Relaxed structures from a DFT study of these cases:
- MoF6 adsorbed on GaN(0001), with OH on three in four of the top Ga atoms and H2O on the rest
- the reaction O-H* + MoF6 → O-MoF5* + HF on GaN(0001), with OH on three in four of the top Ga atoms and H2O on the rest
- the reaction MoF6 → MoF5* + F* on GaN(0001), with OH on three in four of the top Ga atoms and H2O on the rest

They can include metastable forms and reference structures, such as a clean host or a free molecule. Learned potentials proposed many of the starting structures, and made any amorphous part.

A slab (F6Ga48H24MoN48O12), relaxed in r2SCAN+rVV10 with the first 57 atoms held:
139
Lattice="11.0056 0 0 -5.5028 9.5311 0 0 0 30" pbc="T T F"
H 1.828 0.011 6
H -0.904 1.588 6.001
H 1.827 3.166 6.001
H 7.331 3.188 6
H 4.599 4.765 6.001
H 7.33 6.343 6
H 1.828 6.365 6.001
H -0.904 7.942 6.001
H 1.828 9.52 6.001
N 7.339 0.003 7.021
N 4.586 1.588 6.954
N 10.085 1.588 7.021
N 1.836 3.18 7.021
N 7.339 3.174 7.02
N -0.917 4.766 6.954
N 4.582 4.765 7.021
N -3.667 6.357 7.02
N 1.836 6.351 7.021
N -0.921 7.942 7.021
N 4.586 7.942 6.954
N -3.667 9.528 7.02
Ga 3.708 0.068 7.604
Ga 0.917 1.588 7.64
Ga 6.341 1.589 7.604
Ga 3.708 3.109 7.604
Ga -1.795 3.245 7.604
Ga 0.839 4.766 7.604
Ga 6.42 4.765 7.64
Ga -1.795 6.286 7.604
Ga 3.708 6.422 7.604
Ga 0.917 7.942 7.641
Ga 6.342 7.943 7.604
Ga 3.708 9.463 7.604
N 3.668 0 9.56
N 9.171 0 9.56
N 0.917 1.588 9.56
N 6.42 1.588 9.56
N -1.834 3.177 9.56
N 3.668 3.177 9.56
N 0.917 4.766 9.56
N 6.42 4.766 9.56
N -1.834 6.354 9.56
N 3.668 6.354 9.56
N -4.586 7.943 9.56
N 0.917 7.943 9.56
Ga 1.834 0 10.198
Ga 7.337 0 10.198
Ga -0.917 1.588 10.198
Ga 4.586 1.588 10.198
Ga 1.834 3.177 10.198
Ga 7.337 3.177 10.198
Ga -0.917 4.766 10.198
Ga 4.586 4.766 10.198
Ga -3.668 6.354 10.198
Ga 1.834 6.354 10.198
Ga -0.917 7.943 10.198
Ga 4.586 7.943 10.198
N -0.919 1.601 12.136
N 4.586 1.581 12.137
N 1.839 3.161 12.134
N 7.331 3.192 12.144
N -0.92 4.77 12.139
N 4.597 4.773 12.143
N 1.832 6.357 12.136
N -0.925 7.945 12.143
N 4.59 7.944 12.141
N -3.675 9.522 12.144
N 1.837 9.519 12.134
N -3.665 6.352 12.161
Ga 9.182 0.008 12.774
Ga 0.911 1.572 12.796
Ga 6.43 1.586 12.754
Ga -1.84 3.188 12.796
Ga 3.68 3.179 12.76
Ga 0.917 4.754 12.75
Ga 6.422 4.776 12.834
Ga -1.826 6.356 12.818
Ga 3.671 6.36 12.779
Ga 0.9 7.94 12.788
Ga 6.417 7.938 12.816
Ga -1.846 9.528 12.801
N 3.661 0.024 14.745
N 9.185 0.022 14.71
N 0.908 1.569 14.726
N 6.44 1.574 14.688
N 3.691 3.18 14.706
N 9.155 3.202 14.739
N 0.94 4.741 14.683
N 3.659 6.361 14.726
N 0.896 7.936 14.731
N 6.418 4.787 14.8
N -1.791 6.346 14.767
N 6.391 7.935 14.768
Ga 4.607 1.591 15.264
Ga 1.84 3.148 15.26
Ga 1.821 6.348 15.269
Ga 1.857 9.52 15.276
Ga -0.92 1.616 15.393
Ga 7.334 3.172 15.39
Ga -0.888 4.753 15.376
Ga 4.574 4.779 15.391
Ga -3.611 6.406 15.448
Ga 4.57 7.957 15.368
Ga -0.965 7.974 15.495
Ga -3.663 9.497 15.483
F -2.794 7.913 16.636
O 1.531 0.592 17.237
O 4.878 1.543 17.192
O -1.121 1.955 17.182
O 7.038 2.867 17.193
O 1.989 3.013 17.179
O 4.05 4.658 17.175
O -0.555 4.911 17.187
O 1.731 6.097 17.195
O 4.234 8.053 17.177
O -0.342 8.395 17.237
O 2.024 9.288 17.189
O 7.259 5.763 17.317
H 4.963 0.575 17.425
H 1.876 1.987 17.389
H 5.794 2.025 17.352
H 2.875 3.378 17.432
H 0.879 5.541 17.372
H 2.905 8.801 17.385
H 2.554 5.609 17.455
H 1.221 8.742 17.451
H 7.839 2.515 17.614
H -0.671 4.046 17.613
H -0.565 1.365 17.706
H 4.954 7.954 17.814
H 4.719 4.762 17.869
H -0.877 7.936 17.9
H -3.684 9.474 17.889
F 6.416 7.577 18.905
F -2.04 6.878 19.041
Mo 7.364 5.927 19.059
F 5.732 5.042 19.325
F 8.287 4.377 19.397
F 7.296 6.32 20.887
